Computed values

Q: What does DFT-r2SCAN give for Ca4PbO5 [I4/m]?
A: The electronic permittivity by r2SCAN is 4.62.

Task: estimate the DFT-r2SCAN result for Ac2AgPO2 [P6_3/mmc, #194].
Answer: electronic permittivity by r2SCAN 7.38